First-principles data

Rb8Na4BiAs3 in Imm2 / LDA (remark: doubtful: it includes the strain energy of another functional's geometry) / mixing energy relative to Rb2NaBi and Rb2NaAs in the P63/mmc structure: 7.324 meV/atom